DFT results

[PBEsol+SOC] cubic Cr2FeAl (F-43m, cubic), (110) facet, d_slab = 4.0 Å (remark: doubtful): surface energy = 2.4 J/m²
[optB88-vdW] tetragonal PdZn3 (I4/mmm, tetragonal), (100) facet, d_slab = 9.4 Å: work function = 4.5 eV
[PET-MAD-S 1.6 (machine-learned potential)] Y3Au2Ge4 (C2/m): volume = 21 Å³ per atom
[r2SCAN meta-GGA] tetragonal La2AuCu2 (P4/mbm, tetragonal): lattice constant a = 7.611 Å, lattice constant c = 3.932 Å
[PBEsol+D3] cubic Rb2LiLuCl6 (Fm-3m, cubic), v_Li⁰ center, 40-site supercell (remark: doubtful: the moment doesn't fit the electron count, so bands are partly filled on this k-mesh): net spin moment of the cell = 0.698 μB, largest spin moment on one atom = 0.057 μB
[MACE-MPA-0 (machine-learned potential)] orthorhombic Ce2Ru2Al (Cmce, orthorhombic): volume = 20 Å³ per atom
[BEEF-vdW] Sc2NiAg (P4/mmm), (110) surface, 4.5 Å film: work function = 3.4 eV
[r2SCAN meta-GGA] Ra2ZrO4 (I4/mmm) (remark: doubtful): mean electron mass = 0.58 electron masses
[OFR2] tetragonal Zr5Ni4Al (P4/m, tetragonal): density of states within about 0.4 eV of the Fermi level = 0.773 states/eV per atom
[DFT (PBEsol)] monoclinic In4Al2N5As (Cm, monoclinic): density of states within about 0.4 eV of the Fermi level = 0.076 states/eV per atom
[r²SCAN+SOC] hexagonal SnGe (P63/mmc, hexagonal), (10-10) facet, H-passivated thin film, t = 11.2 Å: electron affinity = 3.9 eV
[DFT (PBEsol)] LaScNi2Si2, (11-20)-cut slab, around 8 Å in thickness, indices relative to the ordered structure's axes, outermost La exchanged for Y: theoretical band gap = 0.0 eV